r2SCAN run on excess carbon atom in a-W36Si14N50, mean over cells (remark: not checked against measurements; a cell of the glass isn't fully settled; the settled glass's own saddles weren't calculated, which makes the barrier unsure; a most stable site has a host atom moved to another place, and a lower one may have been missed; the glass itself settled at a site, which makes this unsure; the glass itself settled at a saddle, which makes this unsure; leaves out a cell with no converged saddle; a learned potential made the glass) finished: zero-point correction to the activation energy of diffusion = -0.02 eV